Simulation summary

Within DFT (r2SCAN), orthorhombic Pt6MnTi5 (Immm, No. 71) (remark: metallic, and in good metals electrons carry most of the heat) is found to have a B/G ratio of 2.10, a longitudinal wave speed c_L of 4.99 km s⁻¹, a speed of sound (transverse waves) of 2.69 km s⁻¹, an average speed of sound of 3.00 km s⁻¹, a Θ_D of 361 K and a minimal lattice thermal conductivity (k_min) of 0.94 W/(m·K). Within DFT (r2SCAN), hexagonal Ir6MoV (P-6m2, No. 187) is found to have a V 3d orbital occupancy per atom of 3.8, an E_F-referenced center of mass of the occupied V 3d partial DOS of -2.65 eV, a Mo 4d orbital occupancy per atom of 5.2, an E_F-referenced center of mass of the occupied Mo 4d partial DOS of -3.80 eV, an Ir 5d orbital occupancy per atom of 7.8 and an E_F-referenced center of mass of the occupied Ir 5d partial DOS of -4.02 eV. Within DFT (r2SCAN), BaCd2O3 (Pmmn) is found to have an electron effective mass along b of 0.26 m_0, a c-axis electron effective mass of 0.30 m_0 and an electron effective mass along a of 0.31 m_0. tetragonal Mo3B2 (P4/mbm, No. 127) was studied in DFT (r2SCAN), where its worst-axis resistivity scaling figure of merit ρ_0 × λ equals 10.3 ×10⁻¹⁶ Ω m². rhombohedral Sc8CTe3Se3 (R-3m, No. 166) was studied in DFT (r2SCAN), where its CIELAB lightness equals 60, its a* (CIELAB colour) equals 10, its b* coordinate in CIELAB colour space equals 8 and its CIELAB chroma C* equals 13. tetragonal Cu8O7 (I-4m2, No. 119) was studied in DFT (r2SCAN), where its magnetic moment equals 0.00 Bohr magnetons per atom. Within DFT (r2SCAN), orthorhombic Pb2Pd3As (Cmc21, No. 36) is found to have a stiffness coefficient c11 of 141 GPa, a stiffness coefficient c12 of 76.8 GPa, a stiffness coefficient c13 of 75.5 GPa, a stiffness coefficient c22 of 138 GPa, a stiffness coefficient c23 of 84.5 GPa and a stiffness coefficient c33 of 132 GPa. tetragonal BiIn7Cs2 (P-4m2, No. 115) was studied in DFT (r2SCAN), where its imaginary part of the interband dielectric function at 3 eV equals 14 and its imaginary part of the interband dielectric function at 5 eV equals 3.6. trigonal SbTeAt (P3m1, No. 156) was studied in r2SCAN+rVV10, where its Te 5p orbital occupancy per atom equals 4.2, its mean energy of the filled tellurium 5p states measured from the valence band edge equals -2.59 eV, its At 6p orbital occupancy per atom equals 5.2 and its mean energy of the filled astatine 6p states measured from the valence band edge equals -2.30 eV. Within DFT (r2SCAN), cubic Ag4PdLa (F-43m, No. 216) is found to have a volume per atom of 19.8 A^3/atom. monoclinic In4Mg7Ba3 (C2/m, No. 12) was studied in DFT (r2SCAN), where its Ba 5d partial density of states at the Fermi level per eV per Ba atom equals 0.79, its In 5s partial density of states at the Fermi level per eV per In atom equals 0.035 and its In 5p partial density of states at the Fermi level per eV per In atom equals 0.85. monoclinic C20H18OS (P21, No. 4) was studied in hybrid DFT (HSE06), where its computed direct band gap equals 3.56 eV and its computed band gap including spin-orbit coupling equals 3.51 eV. monoclinic Cu4Mg3Ca2 (C2/m, No. 12) was studied in DFT (r2SCAN), where its Fermi-level density of states equals 0.37 per eV per atom. C15H17Cl2NO2 (P-1) was studied in r2SCAN+rVV10, where its conduction-band effective mass at 10° from [110] equals 13 m_0. WTeSe (C2/m) was studied in r2SCAN+rVV10, where its incompressibility equals 45 GPa. ZrNb2W (P4/mmm) was studied in DFT (r2SCAN), where its stiffness coefficient c11 equals 251 GPa, its stiffness coefficient c12 equals 130 GPa, its stiffness coefficient c13 equals 117 GPa, its stiffness coefficient c33 equals 202 GPa, its stiffness coefficient c44 equals 25.1 GPa and its stiffness coefficient c66 equals 2.7 GPa.